Crystal  Space group  Case  Functional  Remark  Result  observed
iron aluminum boride Fe21Al2B6  Fm-3m  -  G0W0 from PBEsol  -  τe at 2 eV (G₀W₀, PBEsol starting point) 2.9 fs; electron inelastic mean free path at 2 eV (G0W0 on top of PBEsol) 0.5 nm; electron inelastic mean free path at 5 eV (G0W0 on top of PBEsol) 0.3 nm; PBEsol+G0W0 quasiparticle lifetime of holes 2 eV below the Fermi level 2.9 fs; hole inelastic mean free path at 2 eV (G0W0 on top of PBEsol) 0.2 nm; λ_maj/λ_min for 2 eV electrons (G0W0/PBEsol) 7.7  -
Li2MgSiS4  Pmn21  temperature: 300, mass of: Li, mass: 108.0  Boltzmann equation in r2SCAN+rVV10, with Li's mass set to 108  -  relative coherence contribution to the lattice thermal conductivity at 300 K (BTE, r2SCAN, one element's mass changed) 3.36 %; four-phonon scattering fraction for heat-carrying modes at 300 K from the Boltzmann transport equation with r2SCAN and an altered atomic mass for one element 10.5 %; mean free path Λ50 at which the normalized cumulative κ_lat reaches 0.5 (r²SCAN BTE, one element's mass modified, T = 300 K) 110.5 nm; κph,a (300 K, r2SCAN BTE, modified mass for one atomic species) 4.87 W/(m K); κl,b (300 K, BTE, r2SCAN, mass substitution on one element) 3.18 W/(m K); κL along c at 300 K (r2SCAN BTE, mass of one atomic species changed) 4.43 W/(m K)  -
YAlGeO5  Pbam  temperature: 300  Boltzmann equation in the hybrid HSE06  -  average lattice thermal conductivity at 300 K from the Boltzmann transport equation (HSE06) 10.06 W/(m K); lowest directional lattice thermal conductivity at 300 K from the Boltzmann transport equation with HSE06 8.38 W/(m K); ratio of maximum to minimum directional lattice thermal conductivity at 300 K from the Boltzmann transport equation with HSE06 1.35; phonon ⟨Γ/ω⟩ at 300 K (HSE06, BTE) 1.34 %; relative coherence contribution to the lattice thermal conductivity at 300 K (BTE, HSE06) 6.45 %  -
defect chalcopyrite cadmium indium telluride  -  -  HSEsol  -  theoretical direct band gap 1.65 eV; density 5.84 g/cm³; energy relative to competing phases -18 meV atom⁻¹  smallest direct gap 1.25 eV (293 K, unpolarized, optical absorption), density 5.9 g/cm³ (defect chalcopyrite)
strontium bismuth telluride SrBi2Te4  R-3m  temperature: 600, bands: hse06, carriers: electrons, doping: 19  phonons at Γ and the response to a field (r2SCAN+rVV10)  -  zero-frequency dielectric constant ε(0) given to AMSET 35.9; effective polar-mode energy Epo 15 meV  -
potassium titanium oxide K2Ti12O25  P1  -  HSE06  -  density 3.55 g/cm³; energy relative to competing phases 15 meV atom⁻¹  -
ordered MgTe0.75Se0.25  P-4m2  -  derived from AMSET without the carriers' screening of phonons (r2SCAN's bands fitted to HSE06's, with spin-orbit coupling), and from the phonons' Boltzmann equation (r2SCAN+rVV10)  -  ZT_max (p-type, T = 600 K, κph scaled from 300 K) 0.081  -
zirconium vanadium oxide ZrV2O6  Cm  -  r2SCAN  -  compression modulus 170 GPa  -
As2S5  Pccn  (102) surface  r2SCAN  perhaps lowered by a distortion  specific surface energy 0.08 J m-2  -
intermetallic MnFe2Co3  P4/mmm  j: 0.6, double counting: fixed, bands: r2scan, kelvin: 600  r2SCAN+DMFT at 600 K with J = 0.6 eV and a fixed double counting  -  relative resistivity variation (assumed scattering rate 1/τ → 0.1/τ) 12 %; paramagnetic PF (DMFT, 600 K) 0.7 μW/(cm K²); κe(600 K) from paramagnetic DMFT 22.8 W/(m K)  -
thulium titanium nitride Tm5Ti3N8  R-3m  -  r2SCAN  -  G-modulus 165 GPa; tensile modulus 395 GPa  -
Zr6C5  C2/m  -  phonons alone in r2SCAN, at 300 K  -  mean free path of conduction electrons at 300 K with the r2SCAN meta-GGA 11.3 nm  -
Sc3P2S(105)  Immm  -  r2SCAN  -  specific surface energy 0.99 J m-2  -
scandium hafnium oxide Sc2HfO5  Pnma  -  r2SCAN, of the electrons alone, at long wavelengths  -  Δn 0.048; n 2.266  -
potassium thorium sulfide K2Th2S5  Cmce  -  HSE06  -  theoretical direct band gap 2.00 eV  -
lithium manganese oxide Li4Mn3O8  R-3m  temperature: 300, mass of: Li, mass: 1.5  Boltzmann equation in r2SCAN+U, with Li's mass set to 1.5  -  average phonon linewidth-to-frequency ratio at 300 K from the r2SCAN+U Boltzmann transport equation with the mass of one element modified 1.34 %; κC/(κP + κC) at T = 300 K (phonon BTE, r2SCAN+U, mass substitution on one element) 1.68 %; ratio of four-phonon to total scattering for heat-transporting modes at T = 300 K in an r2SCAN+U BTE calculation with the mass of one atomic species altered 3.3 %; mean free path Λ50 at which the normalised cumulative κ_lat reaches 0.5 (r²SCAN+U BTE, one element's mass modified, T = 300 K) 59.0 nm  -
Li4Mn3Ti2O10  P-1  -  r2SCAN+U  -  highest zone-centre vibrational wavenumber excluding the longitudinal-optical (LO) shift 725 cm^-1; fraction of the total IR intensity in the strongest line 13 %; integrated molar absorption coefficient of the strongest IR line 2232 km/mol per formula unit; volume-normalized sum of all IR mode intensities 91.45 km/mol per Å³  -
In3SbTe3  I4132  -  r2SCAN+rVV10  -  density 6.52 g/cm³; energy relative to competing phases 157 meV atom⁻¹; E_coh per atom 2.83 eV atom⁻¹; density of states at the Fermi level 0.52 per eV per atom  -
strontium copper arsenide SrCu4As2  R-3m  (11-20)-oriented surface  r2SCAN+rVV10  -  workfunction 3.90 eV  -
dipotassium pentasulfide (K2S5)  P212121  -  r2SCAN+rVV10  -  maximum M2 (longitudinal acoustic mode) 124.88 10⁻¹⁵ s³/kg; maximum Brillouin figure of merit n⁷p²/(ρv) 2060.8 10⁻⁹ m² s/kg; pressure derivative of the average refractive index (dn/dP) 71.47 10⁻³ per GPa; maximum stress-optic constant C 45.2 per TPa  -
InAl2N3  Cmc21  -  HSEsol  -  theoretical VBM–CBM gap 3.61 eV  -
chalcopyrite AgInSe2  I-42d  -  HSE06  -  theoretical direct band gap 0.93 eV  band gap 1.24 eV (chalcopyrite, direct)
strontium tungsten nitride Sr2W2N5  Ima2  -  r2SCAN  -  theoretical VBM–CBM gap 0.00 eV  -
intermetallic ZrMnAl  Amm2  -  r2SCAN+rVV10  -  cell volume per atom 17.1 Å^3/atom  -